First-principles data

Task: estimate the r²SCAN result for MoNbTi₂ (Imm2).
Answer: ω_log (r2SCAN) 17.9 meV, defect-free London length λ_L with the r2SCAN functional 57 nm, r2SCAN superconducting coherence length in the clean limit 17 nm, superconducting gap variation over the Fermi surface (r2SCAN) 32 % and λ⟨ω²⟩ (r2SCAN) 399 meV²

Q: What does r²SCAN give for NiPtSi2 (P21/m)?
A: The ω_log (r2SCAN) is 19.3 meV, the defect-free London length λ_L with the r2SCAN functional is 50 nm, the r2SCAN superconducting coherence length in the clean limit is 967 nm and the λ⟨ω²⟩ (r2SCAN) is 275 meV².